| formula | symmetry | theory | remark | room-temperature resistivity [μΩ cm] |
|---|---|---|---|---|
| orthorhombic AlIrO₄ | Cmmm | r2SCAN | doubtful | 25 |